DFT results

individual V atom on a free-standing 1H-WS2 monolayer in which O occupies one S site of the upper S plane (where the adatom comes to rest after approaching the upper face) was studied in r²SCAN+rVV10, where its Bader charge of V equals 1.18 e, its Hirshfeld moment of V equals 2.61 μB, its net spin moment equals 3 μB, its shortest V-O distance equals 1.83 Å, its shortest V-S distance equals 2.41 Å and its shortest V-W distance equals 2.64 Å. Vacancy-assisted vanadium migration in Al3Ru2 (I4/mmm, #139) (Al-site substitutional–vacancy pair, vacancy also on the Al site) was studied in r²SCAN, where its Bader charge of V (at the transition state) equals 0.88 e, its magnetic moment of V (at the transition state) equals 0.94 μB, its relaxation volume (at the transition state) equals -7.1 Å³, its shortest V-Ru distance (at the transition state) equals 2.39 Å and its shortest V-Al distance (at the transition state) equals 2.60 Å.